We ran r2SCAN+rVV10 on tetragonal MnInAlSe4 (space group I-4) and found that its nearest-neighbour Al–Se distance is 2.40 Å, its nearest-neighbour Mn–Se distance is 2.53 Å and its nearest-neighbour In–Se distance is 2.60 Å.